[r2SCAN] trigonal V6C5: plasma frequency = 2.14 eV, rms Fermi velocity = 1.80 ×10⁵ m/s, resistivity times mean free path = 21.7 ×10⁻¹⁶ Ω m², lowest plasma frequency = 1.69 eV, highest plasma frequency = 2.33 eV, resistivity times mean free path along best axis = 18.8 ×10⁻¹⁶ Ω m²
[r2SCAN] NaTl3Tc2O8 (space group C2/m): plasma frequency = 0.36 eV, rms Fermi velocity = 0.88 ×10⁵ m/s, resistivity times mean free path = 406 ×10⁻¹⁶ Ω m², lowest plasma frequency = 0.30 eV, highest plasma frequency = 0.42 eV, resistivity times mean free path along best axis = 363 ×10⁻¹⁶ Ω m²
[r2SCAN] Co2NiIr (space group I-4m2): plasma frequency = 5.64 eV, rms Fermi velocity = 4.65 ×10⁵ m/s, resistivity times mean free path = 8.36 ×10⁻¹⁶ Ω m², lowest plasma frequency = 5.50 eV, highest plasma frequency = 5.71 eV, resistivity times mean free path along best axis = 8.35 ×10⁻¹⁶ Ω m²
[r2SCAN+rVV10] La3Bi2Se (space group P-3m1): plasma frequency = 2.80 eV, rms Fermi velocity = 5.29 ×10⁵ m/s, resistivity times mean free path = 33.9 ×10⁻¹⁶ Ω m², lowest plasma frequency = 2.15 eV, highest plasma frequency = 3.07 eV, resistivity times mean free path along best axis = 28.4 ×10⁻¹⁶ Ω m²
[r2SCAN+rVV10] K4Ce3HfSe8 (space group R-3m): plasma frequency = 1.05 eV, rms Fermi velocity = 1.65 ×10⁵ m/s, resistivity times mean free path = 77.8 ×10⁻¹⁶ Ω m², lowest plasma frequency = 0.88 eV, highest plasma frequency = 1.13 eV, resistivity times mean free path along best axis = 67.2 ×10⁻¹⁶ Ω m²
[r2SCAN] Zr4GaC2 (space group Cmcm): plasma frequency = 3.36 eV, rms Fermi velocity = 3.93 ×10⁵ m/s, resistivity times mean free path = 17.9 ×10⁻¹⁶ Ω m², lowest plasma frequency = 2.48 eV, highest plasma frequency = 4.35 eV, resistivity times mean free path along best axis = 11.3 ×10⁻¹⁶ Ω m²
[r2SCAN] SrRhZn2 (space group R-3m): plasma frequency = 4.04 eV, rms Fermi velocity = 5.68 ×10⁵ m/s, resistivity times mean free path = 19.2 ×10⁻¹⁶ Ω m², lowest plasma frequency = 2.06 eV, highest plasma frequency = 4.73 eV, resistivity times mean free path along best axis = 14.5 ×10⁻¹⁶ Ω m²
[r2SCAN] La4CoCu2 (space group C2/m): plasma frequency = 2.90 eV, rms Fermi velocity = 3.16 ×10⁵ m/s, resistivity times mean free path = 20.0 ×10⁻¹⁶ Ω m², lowest plasma frequency = 2.68 eV, highest plasma frequency = 3.15 eV, resistivity times mean free path along best axis = 17.5 ×10⁻¹⁶ Ω m²